LDA on r2SCAN+rVV10 geometries predicts that the 180° polarization domain wall on (112̄0) in wurtzite-structure Al₀.₇₅₀Lu₀.₂₅₀N (armchair IDB, one randomly generated alloy supercell, N = 240 sites) (remark: not checked against measurements) has a wall energy of 263 mJ/m² and a mean barrier for the wall to move one step, held flat of 189 mJ/m².
DFT-PBEsol gives the 180-degree domain wall on (112̄0) in R3c-phase LiNbO₃ (Y-wall, -1% biaxial strain in the plane normal to the polar axis) (remark: not checked against measurements) a wall energy of 150.2 mJ/m², a barrier for the whole wall to move one step of 35.6 mJ/m² and a change in polarization across the wall of 164.2 μC/cm².